Computed values

Sn3Ge2Si in P3m1 by PET-OMAD-S (machine-learned potential) => volume per atom 28.0 Å^3/atom
C6H23N3NiO7Te in P-1 by B3LYP => net spin moment 0.05 μB per atom
LuZnSn in P63/mmc by HSE06 (remark: doubtful: it includes the strain energy of another functional's geometry) => E_f -0.49 eV atom⁻¹
IrCu7 in P-6m2 by SevenNet-0 (machine-learned potential) => volume per atom 13.5 Å^3/atom